Q: What does r²SCAN+rVV10 give for the reaction N-H* + Hf(NMe2)4 → N-Hf(NMe2)3* + HNMe2 (Hf(NMe2)4 = tetrakis(dimethylamido)hafnium) at a full inhibitor layer of 2,2,6,6-tetramethyl-3,5-heptanedione (enol) (bound by Hthd + NH2* → C11H19O2* + NH3; 1.7 per nm²) on a-Si₃N₄ with 4.3 NH₂/nm² and 4.3 NH/nm² (surface cell area 1.16 nm²) (remark: not checked against measurements; from a constrained structure, not a true saddle; its edge-sharing tetrahedra may be unusually reactive; one patch of a glass that a learned potential made; the slab has a lower form)?
A: The transition-state energy (relative to the separated reactants) is 5.46 eV, the activation barrier (from the adsorbed state) is 6.14 eV and the shift of the transition-state energy by the inhibitor (inhibited less uninhibited surface, each at its best site) is 6.37 eV.